{"compound": "tetragonal Ca₂TeSe", "space_group": "P4mm, #99", "system": "P4mm atomic arrangement with 33% mixed pairs", "method": "MACE-MPA-0 (machine-learned potential)", "E_form [eV/atom]": -1.83}
{"compound": "tetragonal CsRbPb₂Br₆", "space_group": "P4/mmm, #123", "method": "PBE", "remark": "doubtful: it includes the strain energy of another functional's geometry", "E_form [eV/atom]": -1.41}